Relaxed structures from a DFT study of the reaction NiCl2* → NiCl* + Cl* on Al/Ni-terminated NiAl(110) precovered with 12.8 H per nm²

They can include metastable forms and reference structures, such as a clean host or a free molecule. Learned potentials proposed many of the starting structures, and made any amorphous part.

A slab (Al32H12Ni32), relaxed in rev-vdW-DF2 with the first 32 atoms held:
76
Lattice="9.9787 0 0 -3.3262 9.408 0 0 0 22.5" pbc="T T F"
Ni 0 0 6
Al 2.495 0 6
Ni 4.989 0 6
Al 7.484 0 6
Al -0.832 2.352 6
Ni 1.663 2.352 6
Al 4.158 2.352 6
Ni 6.652 2.352 6
Ni -1.663 4.704 6
Al 0.832 4.704 6
Ni 3.326 4.704 6
Al 5.821 4.704 6
Al -2.495 7.056 6
Ni 0 7.056 6
Al 2.495 7.056 6
Ni 4.989 7.056 6
Al 0.832 1.176 8.037
Ni 3.326 1.176 8.037
Al 5.821 1.176 8.037
Ni 8.316 1.176 8.037
Ni 0 3.528 8.037
Al 2.495 3.528 8.037
Ni 4.989 3.528 8.037
Al 7.484 3.528 8.037
Al -0.832 5.88 8.037
Ni 1.663 5.88 8.037
Al 4.158 5.88 8.037
Ni 6.653 5.88 8.037
Ni -1.663 8.232 8.037
Al 0.832 8.232 8.037
Ni 3.326 8.232 8.037
Al 5.821 8.232 8.037
Ni 8.283 4.734 10.023
Al 2.465 7.045 10.012
Al -0.831 9.392 10.024
Ni 5.007 0.03 10.07
Al 7.488 0.005 10.107
Ni 1.709 2.319 10.075
Al -0.794 2.373 10.075
Al 4.204 2.381 10.066
Ni 6.694 2.368 10.121
Al 0.818 4.657 10.055
Ni 3.313 4.72 10.057
Al 5.807 4.717 10.102
Ni -0.042 7.016 10.064
Ni 4.95 7.073 10.111
Al 7.428 7.065 10.095
Ni 9.972 0.014 10.153
Ni 3.38 1.134 11.978
Al 7.54 3.603 12.047
Ni 1.602 5.856 12.007
Al 0.795 8.215 12.048
Al 0.874 1.199 12.137
Al 2.536 3.505 12.076
Al 4.169 5.821 12.091
Al -0.851 5.884 12.062
Ni 3.168 8.066 12.094
Ni -1.64 8.271 12.103
Al 5.935 1.089 12.158
Ni 8.367 1.3 12.172
Al 5.76 8.294 12.16
Ni 4.977 3.493 12.323
Ni 0.115 3.563 12.385
Ni 6.633 5.956 12.367
H 2.359 0.168 12.998
H 4.557 1.961 13.025
H 2.775 6.649 12.991
H 8.875 2.69 13.085
H 6.292 4.359 13.128
H 0.488 5.081 13.094
H -2.056 6.877 13.08
H 2.322 8.862 13.19
H 1.195 2.827 13.314
H 3.906 4.212 13.274
H 5.589 6.725 13.301
H 7.348 1.203 13.365
